Simulation summary

formula	symmetry	system	functional	remark	result	expt.
Na<sub>4</sub>MnN<sub>2</sub>S	P4/mmm, no. 123	neutral point defect v<sub>Na</sub> (10-fold site), 32-atom supercell	LDA	-	density of states within about 0.4 eV of the Fermi energy 0.457 states/eV per atom; maximum site-projected spin moment 0.001 μB	-
ZrTiSi4	Pmmn	(010) surface, 7.2 Å film	PBE+rVV10L	-	density of states within about 0.2 eV of the Fermi energy 0.356 states/eV per atom	-
Al<sub>3</sub>In<sub>2</sub>Ga<sub>3</sub>N<sub>8</sub>	P-4, no. 81	-	PBE+D3(BJ)	-	calculated bandgap energy 1.66 eV	-
MgCdZnS<sub>3</sub>	C222<sub>1</sub>, no. 20	-	PET-OMAD-S (machine-learned potential)	-	ΔE<sub>f</sub> -0.95 eV atom⁻¹	-
strontiofluorite (SrF<sub>2</sub>)	-	(111) facet, 16.9 Å slab	rSCAN	-	valence band maximum below the vacuum level 8.16 eV	SrF2 (Fm-3m): ionisation energy = 10.96 eV (printed as work function, counted from valence band top)
Pt2PbO4	P-1	-	LDA	doubtful	density of states within about 0.4 eV of the Fermi energy 0.296 states/eV per atom	-
(010)-oriented Ta<sub>3</sub>CN<sub>2</sub> surface	Amm2, no. 38	4.5 Å slab	PBEsol	-	surface energy σ 3.84 J/m2	-
NaCrSe2	R-3m	-	PBE	-	maximum site-projected spin moment 3.388 μB	ordered moment = 2.3 μB (for Cr, neutron diffraction)